Computed values

MS1 run on Ga2InBAs3P (Cm, #8) finished: alloy formation enthalpy from the Cm parent compounds InGa2BAs4 and InGa2BP4 = 8.722 meV atom⁻¹